ωB97M(2)//PBE0-D3(BJ) gives the gas-phase reaction BH2Me → BH + CH4 (remark: not checked against measurements) an activation enthalpy at 298 K (one step) of 401.1 kJ/mol.